Simulation summary

ωB97M-V without VV10//ωB97X-D3(BJ) run on gaseous Rh(acac)2, name: bis(acetylacetonato)rhodium (remark: not checked against measurements) finished: isotropic static electronic polarizability = 26.9 Å^3
DFT (PBEsol) run on CoSi (No. 198), iron dopant on a cobalt site (remark: it's magnetic in only some functionals) finished: μ_Fe of the defect atom (local, > 0 if aligned with the cell moment) = 0.00 μ_B
r2SCAN meta-GGA run on N vacancy in the near-interface region of Si3N4 on polar-face Al0.25Ga0.75N, 3.3 Å deep in Al0.25Ga0.75N from interface 2, the N-polar (000-1) face of Al0.25Ga0.75N in contact with Si3N4, coordinated by 1 Al and 3 Ga (remark: one site in one model; a metastable level in HSE06; the same calculation in HSE06 missed its lab check) finished: E(+2/+1) − E_V, with E_V of Al0.25Ga0.75N = 0.29 eV, E(+1/0) − E_V, with E_V of Al0.25Ga0.75N = 2.60 eV, E(0/-1) − E_V, with E_V of Al0.25Ga0.75N = 2.11 eV
RPBE//r2SCAN+rVV10 run on silicon (100)-(2×1) with a single hydrogen on each dimer atom, etch step H(g) → H (on the site's own Si), with the surface's Ge-Si parted (the first reaction of H• near the Si-Si dimer bond of (*Ge)(*Si)(*SiH)SiH; Ge in place of one of the site's Si neighbours), A = 1.18 nm² per surface cell (remark: not checked against measurements) finished: reaction energy relative to the separated reactants = -1.03 eV